Calculated properties

harmonic transition-state theory on optB88-vdW//rev-vdW-DF2 run on reaction IrHCl₂* + H* → IrCl₂* + H₂* on the Ir(111) surface (remark: the same calculation in rev-vdW-DF2 missed its lab check on barriers; a bond is so stretched that an adsorbate may be little more than its pieces; only an estimate, as no saddle converged) finished: log10 of the reverse rate constant in s⁻¹ at 300 °C, per site at unit coverages = 8.4
harmonic transition-state theory on optB88-vdW//rev-vdW-DF2 run on *CH₂CH₂I → *CH₂CHI + *H over Rh(111) (remark: the same calculation in rev-vdW-DF2 missed its lab check on barriers; only an estimate, as no saddle converged; a reactant or product has no intact minimum) finished: log10 of the reverse rate constant in s⁻¹ at 300 °C, per site at unit coverages = 8.6
harmonic transition-state theory on optB88-vdW//rev-vdW-DF2 run on surface reaction NH₃_ads + Br_ads → NH₂_ads + HBr_ads on Si-terminated tetragonal MoSi₂(112) (remark: the same calculation in rev-vdW-DF2 missed its lab check on barriers) finished: log10 of the reverse rate constant in s⁻¹ at 300 °C, per site at unit coverages = 12.2
harmonic transition-state theory on r²SCAN+rVV10//rev-vdW-DF2 run on reaction NH₃* + F* → NH₂* + HF* on Al-terminated Al₃Ti(110) (remark: the same calculation in rev-vdW-DF2 missed its lab check on barriers) finished: log10 of the reverse rate constant in s⁻¹ at 300 °C, per site at unit coverages = 7.3
harmonic transition-state theory on rev-vdW-DF2 run on the reaction C2* → 2 C* on Al/Co-terminated CoAl(110) (remark: this method missed its lab check on barriers; the saddle has no imaginary mode on a rigid slab; the surface itself rearranges) finished: log10 of the reverse rate constant in s⁻¹ at 300 °C, per site at unit coverages = 1.4
harmonic transition-state theory on RPBE//rev-vdW-DF2 run on dissociation of adsorbed AlHI into adsorbed AlI and H on the Al/Rh-terminated RhAl(110) surface finished: log10 of the reverse rate constant in s⁻¹ at 300 °C, per site at unit coverages = 12.1
harmonic transition-state theory on RPBE//rev-vdW-DF2 run on Langmuir–Hinshelwood reaction between Mo(NH₂)Br* and H* giving Mo(NH₂)* and HBr* on Mo/N-terminated beta-Mo₂N(001) (remark: the saddle is only one stage's, and another may be higher; DFT didn't follow the whole path) finished: log10 of the reverse rate constant in s⁻¹ at 300 °C, per site at unit coverages = 13.1
harmonic transition-state theory on r²SCAN+rVV10//rev-vdW-DF2 run on *Mo(C₂H₅)Cl₄ → *Mo(C₂H₄)Cl₄ + *H over Mo(110) (remark: the same calculation in rev-vdW-DF2 missed its lab check on barriers; only an estimate, as no saddle converged; a reactant or product has no intact minimum) finished: log10 of the reverse rate constant in s⁻¹ at 300 °C, per site at unit coverages = 2.8